First-principles data

| Crystal | Space group | Case | Method | Nearest-neighbor Ni-As distance (charge state 0) [angstrom] | off-centre displacement of the Ni atom at charge 0 [angstrom] | Nearest-neighbor Ni-As distance (charge state -1) [angstrom] | off-centre displacement of the Ni atom at charge -1 [angstrom] |
|---|---|---|---|---|---|---|---|
| indium aluminum arsenide In₃AlAs₄ | P4̄3m | Ni_In, atomically ordered alloy | r2SCAN+rVV10 | 2.36 | 0.01 | 2.35 | 0.15 |